Computed values

r2SCAN+rVV10 gives wurtzite GaN with Sc on 8.33% of the cation sites ((0001) film at +1% biaxial strain, one quasi-random Ga44Sc4N48 cell) an effective coordination number of Ga of 4.0, an average bond distance of Ga to its bonded neighbors of 1.957 Å, an effective coordination number of Sc of 4.0, an average bond distance of Sc to its bonded neighbors of 2.074 Å, an effective coordination number of N of 4.0 and an average bond distance of N to its bonded neighbors of 1.964 Å.